First-principles data

We ran r2SCAN ΔSCF on r2SCAN+rVV10 geometries on a surface Hf atom (bonded to 6 O, and to O of the adsorbate; 1.3 Å below the adsorbate-free surface's top heavy atom) beside intact adsorbed H2O on bare monoclinic HfO2(-111) (coverage 0.76 per nm²) (remark: its lab check passed, but had no case like this; at best metastable, as a reacted form is lower; less sure for a transition metal in a compound) and found that its core-level Hf 4f7/2 binding-energy shift (relative to the substrate's own line) is 0.09 eV, its initial-state part of the Hf 4f7/2 shift (relative to the substrate's own line) is -0.04 eV and its final-state (screening) part of the Hf 4f7/2 shift (relative to the substrate's own line) is 0.13 eV.